Calculations on a Zn atom (neighbours O at 1.94, 2.02 and 2.03 Å; H at 1.64 Å; nearest metal Zn at 2.62 Å; 1.64 Å from the defect) at an O vacancy with one H 3.9 Å away (charge -1; as H on metal; the missing O was bonded to 1 In and 3 Zn; the metals nearest to the vacant site are In at 1.7 Å, Zn at 1.8 Å, In at 2.4 Å, In at 2.5 Å and Zn at 3.2 Å) in amorphous In-Zn-O with In:Zn = 1:2 with LAK ΔSCF on r2SCAN geometries (remark: not checked against measurements; a learned potential made the glass; it may ionize in a larger cell; metals trap two of the electrons, and in HSE06 such forms are almost never as stable as charge +1; includes a lasting rearrangement of the glass; without the cell's charged background, about 0.2 eV higher per unit of positive charge) yield a Zn 2p binding energy relative to the average for zinc in the defect-free film of 0.37 eV.
With LAK ΔSCF on r2SCAN geometries, we obtain for a Zn atom (neighbours O at 2.00, 2.03, 2.10 and 2.13 Å; H at 1.91 Å; nearest metal In at 2.97 Å; 1.91 Å from the defect) at interstitial H (charge -1; as H on metal; nearest metals Zn at 1.9 Å, In at 2.0 Å, Zn at 2.1 Å, Zn at 2.8 Å and In at 3.3 Å) in amorphous In-Zn oxide (In:Zn = 2:1) (remark: not checked against measurements; a learned potential made the glass; usually not the lowest form at this charge; without the cell's charged background, about 0.2 eV higher per unit of positive charge) a Zn 2p binding energy relative to the average for zinc in the defect-free film of -0.08 eV.
Calculations on a Zn atom (neighbours O at 1.82, 1.88 and 1.94 Å; nearest metal Ga at 2.72 Å; 3.38 Å from the defect) at an O vacancy (charge +2; the missing O was bonded to 1 In, 1 Ga and 2 Zn; nearest metals Ga at 2.5 Å, In at 2.6 Å, Zn at 2.6 Å, Zn at 3.4 Å and Ga at 3.5 Å) in amorphous In-Ga-Zn oxide (In:Ga:Zn = 1:2:1) with r2SCAN ΔSCF (remark: not checked against measurements; a learned potential made the glass; without the cell's charged background, about 0.2 eV higher per unit of positive charge) yield a Zn 2p binding energy relative to the average for zinc in the defect-free film of 1.10 eV.
Calculations on a Zn atom (with a share of the trapped electrons; neighbours O at 1.94, 1.96 and 2.25 Å; nearest metal Zn at 2.42 Å; 1.64 Å from the defect) at an O vacancy (charge 0; the missing O was bonded to 2 Ga and 2 Zn; nearest metals Zn at 1.6 Å, Zn at 1.6 Å, Ga at 1.9 Å, Ga at 2.5 Å and Ga at 3.5 Å) in amorphous Ga-Zn-O with Ga:Zn = 2:1 with r2SCAN ΔSCF (remark: not checked against measurements; a learned potential made the glass) yield a Zn 2p binding energy relative to the average for zinc in the defect-free film of 0.29 eV.
With r2SCAN ΔSCF, we obtain for a Zn atom (neighbours O at 1.98, 2.02, 2.16 and 2.18 Å; H at 1.68 Å; nearest metal Ga at 2.75 Å; 1.68 Å from the defect) at interstitial H (charge -1; as H on metal; nearest metals Zn at 1.7 Å, Ga at 1.7 Å, Zn at 2.8 Å, Ga at 3.1 Å and Ga at 3.1 Å) in amorphous Ga-Zn oxide (Ga:Zn = 5:1) (remark: not checked against measurements; a learned potential made the glass; usually not the lowest form at this charge; without the cell's charged background, about 0.2 eV higher per unit of positive charge) a Zn 2p binding energy relative to the average for zinc in the defect-free film of -0.12 eV.
With LAK ΔSCF on r2SCAN geometries, we obtain for a Zn atom (with a share of the trapped electrons; neighbours O at 2.03, 2.05 and 2.05 Å; nearest metal Zn at 2.54 Å; 1.27 Å from the defect) at an O vacancy (charge 0; the missing O was bonded to 4 Zn; nearest metals Zn at 1.3 Å, Zn at 1.7 Å, Zn at 1.8 Å, Zn at 2.9 Å and Zn at 3.5 Å) in amorphous Ga-Zn-O with Ga:Zn = 1:5 (remark: not checked against measurements; a learned potential made the glass) a Zn 2p binding energy relative to the average for zinc in the defect-free film of -0.22 eV.
With LAK ΔSCF on r2SCAN geometries, we obtain for a Zn atom (neighbours O at 2.07, 2.10, 2.10 and 2.27 Å; H at 1.66 Å; nearest metal Ga at 3.04 Å; 1.66 Å from the defect) at interstitial H (charge -1; as H on metal; nearest metals Zn at 1.7 Å, Zn at 1.7 Å, Ga at 3.1 Å, Ga at 3.2 Å and Ga at 3.4 Å) in amorphous Ga-Zn-O with Ga:Zn = 1:1 (remark: not checked against measurements; a learned potential made the glass; usually not the lowest form at this charge; without the cell's charged background, about 0.2 eV higher per unit of positive charge) a Zn 2p binding energy relative to the average for zinc in the defect-free film of -0.41 eV.
With HSE06 ΔSCF on r2SCAN geometries, we obtain for Zn on In's site next to Zn on In's site in bixbyite In2O3 (Ia-3) (charge 0, on the In site with 6 O at 2.13 to 2.23 Å, atom: Zn with 6 O at 2.02 to 2.33 Å, part of the defect) (remark: such values missed their lab check, which had only other elements) a Zn 2p BE shift referenced to the zinc-on-indium defect with charge -1 of 0.53 eV.
With r2SCAN ΔSCF, we obtain for a Zn atom (neighbours O at 1.90, 1.98, 2.03 and 2.04 Å; nearest metal Zn at 2.69 Å) in amorphous In-Ga-Zn oxide (In:Ga:Zn = 1:3:6) (defect-free, quenched sample 7) (remark: not checked against measurements; a learned potential made the glass) a Zn 2p binding energy relative to the average for zinc in the defect-free film of 0.44 eV.
Calculations on a Zn atom (neighbours O at 1.85, 1.85 and 1.91 Å; nearest metal Zn at 2.96 Å; 2.18 Å from the defect) at an O vacancy (charge +2; the missing O was bonded to 1 Ga and 2 Zn; nearest metals Zn at 1.8 Å, Ga at 1.9 Å, Zn at 2.2 Å, Ga at 3.1 Å and Zn at 3.4 Å) in amorphous Ga-Zn-O with Ga:Zn = 1:2 with LAK ΔSCF on r2SCAN geometries (remark: not checked against measurements; a learned potential made the glass; includes a lasting rearrangement of the glass; without the cell's charged background, about 0.2 eV higher per unit of positive charge) yield a Zn 2p binding energy relative to the average for zinc in the defect-free film of 0.93 eV.
Calculations on a Zn atom (bonded to 3 O at 1.85 to 1.99 Å; 3.9 Å from the defect's centre; 0.4 Å into the amorphous InGaZnO4 from the interface) at N on O's site with added H (charge +6; 3.7 Å into the amorphous InGaZnO4 from the interface) in a stack of all-amorphous Al2O3-on-InGaZnO4 stack with HSE06 ΔSCF (remark: atoms' shifts narrowly missed their lab check; one small model of the interface; includes a wider rearrangement of the stack; an unsure alignment; atoms move off their sites) yield a Zn 2p binding energy shift relative to the average inside the defect-free amorphous InGaZnO4 of 2.00 eV.
Calculations on a Zn atom (neighbours O at 1.84, 1.86 and 1.95 Å; nearest metal Zn at 2.91 Å; 2.44 Å from the defect) at interstitial H (charge +1; as a hydroxyl; nearest metals Zn at 2.3 Å, Zn at 2.4 Å, In at 2.6 Å, In at 2.8 Å and In at 2.9 Å) in amorphous In-Zn oxide (In:Zn = 1:3) with LAK ΔSCF on r2SCAN geometries (remark: not checked against measurements; a learned potential made the glass; without the cell's charged background, about 0.2 eV higher per unit of positive charge) yield a Zn 2p binding energy relative to the average for zinc in the defect-free film of 0.76 eV.
With HSE06 ΔSCF on r2SCAN geometries, we obtain for a Zn atom (neighbours O at 1.84, 1.93, 1.94 and 2.10 Å; nearest metal Ga at 2.89 Å; 2.39 Å from the defect) at an O vacancy (charge +2; the missing O was bonded to 1 In, 1 Ga and 1 Zn; nearest metals In at 2.1 Å, Ga at 2.1 Å, Zn at 2.4 Å, In at 3.2 Å and Ga at 3.3 Å) in amorphous In-Ga-Zn oxide (In:Ga:Zn = 3:1:1) (remark: not checked against measurements; a learned potential made the glass; without the cell's charged background, about 0.2 eV higher per unit of positive charge) a Zn 2p binding energy relative to the average for zinc in the defect-free film of 0.13 eV.
With LAK ΔSCF on r2SCAN geometries, we obtain for a Zn atom (neighbours O at 1.85, 1.87 and 1.96 Å; nearest metal Zn at 2.94 Å; 2.37 Å from the defect) at an O vacancy (charge +2; the missing O was bonded to 4 Zn; nearest metals Zn at 1.9 Å, Zn at 2.2 Å, Zn at 2.4 Å, Zn at 2.7 Å and Zn at 2.9 Å) in amorphous oxide with a metal composition of In:Ga:Zn = 1:1:2 (remark: not checked against measurements; a learned potential made the glass; without the cell's charged background, about 0.2 eV higher per unit of positive charge) a Zn 2p binding energy relative to the average for zinc in the defect-free film of 0.40 eV.
Calculations on a Zn atom (bonded to 4 O at 1.89 to 2.21 Å; 2.1 Å from the defect's centre; 0.3 Å into the amorphous InGaZn4O7 from the interface) at an O vacancy (charge +2; 0.1 Å into the amorphous Al2O3 from the interface) in a stack of amorphous Al2O3 on amorphous InGaZn4O7 with r2SCAN ΔSCF on HSE06 geometries (remark: atoms' shifts narrowly missed their lab check; one small model of the interface; includes a wider rearrangement of the stack) yield a Zn 2p core-level shift relative to the same atom in the defect-free structure of 1.28 eV.
With LAK ΔSCF on r2SCAN geometries, we obtain for a Zn atom (neighbours O at 1.91, 1.94, 1.96 and 2.08 Å; nearest metal In at 3.00 Å) in amorphous oxide with a metal composition of In:Ga:Zn = 4:1:1 (defect-free quenched configuration #5) (remark: not checked against measurements; a learned potential made the glass) a Zn 2p binding energy relative to the average for zinc in the defect-free film of 0.07 eV.
With LAK ΔSCF on r2SCAN geometries, we obtain for a Zn atom (neighbours O at 1.81, 1.86 and 2.01 Å; nearest metal In at 2.82 Å; 2.73 Å from the defect) at an O vacancy (charge +2; the missing O was bonded to 1 Ga and 2 Zn; nearest metals Zn at 2.0 Å, Ga at 2.4 Å, Zn at 2.7 Å, Zn at 2.8 Å and Ga at 3.3 Å) in amorphous oxide with a metal composition of In:Ga:Zn = 2:1:3 (remark: not checked against measurements; a learned potential made the glass; includes a lasting rearrangement of the glass; without the cell's charged background, about 0.2 eV higher per unit of positive charge) a Zn 2p binding energy relative to the average for zinc in the defect-free film of 0.50 eV.
With LAK ΔSCF on r2SCAN geometries, we obtain for a Zn atom (with a share of the trapped electrons; neighbours O at 1.95, 1.95 and 2.03 Å; nearest metal Zn at 2.69 Å; 2.57 Å from the defect) at interstitial H (charge -1; as a hydroxyl; nearest metals Zn at 2.4 Å, Zn at 2.6 Å, Zn at 2.7 Å, Zn at 2.9 Å and Zn at 3.0 Å) in amorphous In-Zn oxide (In:Zn = 1:5) (remark: not checked against measurements; a learned potential made the glass; it may ionize in a larger cell; metals trap two of the electrons, and in HSE06 such forms are almost never as stable as charge +1; without the cell's charged background, about 0.2 eV higher per unit of positive charge) a Zn 2p binding energy relative to the average for zinc in the defect-free film of -0.42 eV.
Calculations on a defect pair of an As-for-N substitution and a Zn-for-Ga substitution in wurtzite GaN (charge -1, atom: Zn with 3 N at 2.00 Å and 1 As at 2.26 Å, part of the defect) with r2SCAN ΔSCF (remark: such values missed their lab check, which had only other elements) yield a Zn 2p BE shift referenced to the zinc-on-gallium defect with charge -1 of 0.17 eV, an initial-state Zn 2p binding-energy shift with respect to the Zn_Ga defect with charge -1 of 0.54 eV and a final-state screening term in ΔEB(Zn 2p) relative to Zn_Ga(q = -1) of -0.37 eV.
With r2SCAN ΔSCF, we obtain for a Zn atom (neighbours O at 1.96, 1.99, 1.99 and 2.08 Å; nearest metal Zn at 2.94 Å; 2.26 Å from the defect) at an O vacancy (charge +2; the missing O was bonded to 2 In and 2 Zn; nearest metals In at 2.2 Å, Zn at 2.3 Å, Zn at 2.5 Å, In at 2.7 Å and Zn at 2.9 Å) in amorphous In-Zn-O with In:Zn = 1:1 (remark: not checked against measurements; a learned potential made the glass; includes a lasting rearrangement of the glass; without the cell's charged background, about 0.2 eV higher per unit of positive charge) a Zn 2p binding energy relative to the average for zinc in the defect-free film of 0.39 eV.